- alpha-quartz SiO2 [P3221], interstitial F, charge 0, spin 1/2, about C1 symmetry: r2SCAN on HSE06 geometries net unpaired spin on all fluorine atoms combined 0.01 electrons, net unpaired spin on all oxygen atoms combined 1.00 electrons, net unpaired spin on all silicon atoms combined -0.01 electrons